First-principles data

Compound	Symmetry	System	Method	Remark	Result
monoclinic HfO2	No. 14	Nb substituting for Hf next to Mg substituting for Hf (Nb_Hf–Mg_Hf), charge -2, spin 1/2, about C1 symmetry, nucleus: Hf with 7 O at 2.06 to 2.27 Å, 3.28 Å from the atom with the most spin	r²SCAN on HSE06 geometries	-	spin-up minus spin-down electron count in the atom's Voronoi cell 0.000 electrons
zinc-blende GaP	F-43m	Si on Ga's site next to a vacancy of Ga, charge -1, spin 1/2, about C1 symmetry, nucleus: Si with 4 P at 2.22 to 2.30 Å, part of the defect, 4.54 Å from the atom with the most spin	DD-PBE0 on HSE06 geometries	-	spin-up minus spin-down electron count in the atom's Voronoi cell 0.000 electrons
diamond (C)	-	N at a substitutional site next to N at a substitutional site (N_C–N_C), charge +1, spin 1/2, about D3d symmetry, nucleus: C with 4 C at 1.54 Å, 4.36 Å from the atom with the most spin, mean of 6 alike	r²SCAN on HSE06 geometries	-	spin-up minus spin-down electron count in the atom's Voronoi cell 0.000 electrons
beta-Ga2O3	C2/m	Li on Ga's site next to Si on Ga's site, charge +1, spin 1, on the Ga site with 4 O at a mean 1.84 Å and the Ga site with 4 O at a mean 1.84 Å, about C1 symmetry, nucleus: Si with 4 O at 1.61 to 1.67 Å, part of the defect, 3.52 Å from the atom with the most spin	HSE	-	spin-up minus spin-down electron count in the atom's Voronoi cell 0.000 electrons
4H-SiC	-	Cd substituting for Si (Cd_Si), 4H polytype, charge +1, spin 3/2, on the hexagonal site of Si, about C3v symmetry, nucleus: Si with 4 C at 1.86 to 1.88 Å, 1.86 Å from the atom with the most spin, mean of 3 alike, the higher in isotropic coupling's size of 2 such	PBEsol on HSE06 geometries	-	spin-up minus spin-down electron count in the atom's Voronoi cell 0.012 electrons
AlN	-	Ta substituting for Al (Ta_Al), charge +1, spin 1/2, about Cs symmetry, nucleus: Ta with 5 N at 1.96 to 2.78 Å, part of the defect and with the most spin	HSE	-	spin-up minus spin-down electron count in the atom's Voronoi cell 0.675 electrons; s contribution to the site's PAW-sphere spin magnetisation 0.107 electrons; integrated d spin density inside the atomic PAW sphere 0.636 electrons
diamond cubic Si	Fd-3m	Au on Si's site next to Sn on Si's site, charge 0, spin 1/2, about Cs symmetry, nucleus: Si with 4 Si at 2.36 Å, 3.82 Å from the atom with the most spin, mean of 2 alike	PBEsol on HSE06 geometries	-	spin-up minus spin-down electron count in the atom's Voronoi cell 0.030 electrons
hafnon (HfSiO4)	-	interstitial H atom next to La substituting for Hf (H_i–La_Hf), charge +2, spin 1, about C1 symmetry, nucleus: La with 8 O at 2.33 to 2.47 Å and 1 H at 2.65 Å, part of the defect, 4.78 Å from the atom with the most spin	DD-PBE0 on HSE06 geometries	the defect's images may have set the spin's place	spin-up minus spin-down electron count in the atom's Voronoi cell 0.007 electrons
zinc-blende Si0.5Ge0.5	-	interstitial vanadium atom, an ordered alloy, charge 0, spin 1/2, about C3v symmetry, nucleus: Si with 4 Ge at 2.39 to 2.48 Å and 1 V at 2.43 Å, 2.43 Å from the atom with the most spin, mean of 3 alike	HSE	the ground state is unsure	spin-up minus spin-down electron count in the atom's Voronoi cell -0.012 electrons; s contribution to the site's PAW-sphere spin magnetisation -0.008 electrons; atomic p spin population ρ_p (PAW sphere) -0.011 electrons; integrated d spin density inside the atomic PAW sphere 0.003 electrons
hexagonal La2O3	P-3m1	Y on La's site, charge -1, spin 1/2, about Cs symmetry, nucleus: La with 7 O at 2.35 to 2.83 Å, 3.83 Å from the atom with the most spin, mean of 2 alike	DD-PBE0 on HSE06 geometries	the defect's images may have set the spin's place	spin-up minus spin-down electron count in the atom's Voronoi cell 0.071 electrons
α-Al2O3	No. 167	Si substituting for Al next to Si substituting for Al (Si_Al–Si_Al), charge -1, spin 1/2, about C3 symmetry, nucleus: Si with 3 O at 1.79 Å and 1 Si at 2.15 Å, part of the defect and with the most spin	PBEsol on HSE06 geometries	this charge is never the stable one	spin-up minus spin-down electron count in the atom's Voronoi cell 0.478 electrons
zircon-type ZrSiO4	-	La substituting for Zr (La_Zr), charge 0, spin 1/2, about C1 symmetry, nucleus: Si with 4 O at 1.59 to 1.65 Å, 1.65 Å from the atom with the most spin	DD-PBE0 on HSE06 geometries	the defect's images may have set the spin's place	spin-up minus spin-down electron count in the atom's Voronoi cell -0.008 electrons
zinc-blende GaAs	F-43m	As on Ga's site next to O on As's site, charge 0, spin 1/2, about C3v symmetry, nucleus: Ga with 1 O at 1.98 Å and 3 As at 2.45 to 2.51 Å, 3.82 Å from the atom with the most spin, mean of 3 alike	DD-PBE0 on HSE06 geometries	this charge is never the stable one; the cell is far too small for this state	spin-up minus spin-down electron count in the atom's Voronoi cell 0.051 electrons
ordered Hf0.5Zr0.5O2	No. 7	interstitial H atom next to La substituting for Hf (H_i–La_Hf), polar orthorhombic phase, Hf and Zr in alternate (001) planes, charge -1, spin 1/2, about C1 symmetry, nucleus: Hf with 7 O at 2.07 to 2.20 Å, 3.39 Å from the atom with the most spin	DD-PBE0 on HSE06 geometries	this charge is never the stable one	spin-up minus spin-down electron count in the atom's Voronoi cell 0.044 electrons
MgO	Fm-3m	Cu on Mg's site, charge 0, spin 1/2, about D4h symmetry, nucleus: Cu with 6 O at 2.03 to 2.16 Å, part of the defect and with the most spin	PBEsol on HSE06 geometries	-	spin-up minus spin-down electron count in the atom's Voronoi cell 0.605 electrons
Si2N2O	Cmc21	Co on Si's site, charge -2, spin 3/2, about C1 symmetry, nucleus: Si with 1 O at 1.64 Å and 3 N at 1.65 to 1.75 Å, 3.16 Å from the atom with the most spin	HSE	-	spin-up minus spin-down electron count in the atom's Voronoi cell 0.007 electrons; atomic p spin population ρ_p (PAW sphere) 0.002 electrons; integrated d spin density inside the atomic PAW sphere 0.003 electrons
cubic Y2O3	No. 206	Bi substituting for Y (Bi_Y), charge -3, spin 1/2, on the Y site with 6 O at a mean 2.28 Å, about C1 symmetry, nucleus: Y with 6 O at 2.13 to 2.48 Å, 3.28 Å from the atom with the most spin	DD-PBE0 on HSE06 geometries	this charge is never the stable one	spin-up minus spin-down electron count in the atom's Voronoi cell 0.083 electrons
cassiterite (SnO2)	-	Cd substituting for Sn (Cd_Sn), charge -1, spin 1/2, about C2h symmetry, nucleus: Sn with 6 O at 1.98 to 2.08 Å, 3.89 Å from the atom with the most spin, mean of 2 alike	HSE	-	spin-up minus spin-down electron count in the atom's Voronoi cell 0.000 electrons; s contribution to the site's PAW-sphere spin magnetisation -0.001 electrons
monoclinic ZrO2	-	Sc substituting for Zr next to Sc substituting for Zr (Sc_Zr–Sc_Zr), charge -1, spin 1/2, about C1 symmetry, nucleus: Sc with 7 O at 2.06 to 2.35 Å, part of the defect, 2.19 Å from the atom with the most spin	r²SCAN on HSE06 geometries	this charge is never the stable one	spin-up minus spin-down electron count in the atom's Voronoi cell -0.011 electrons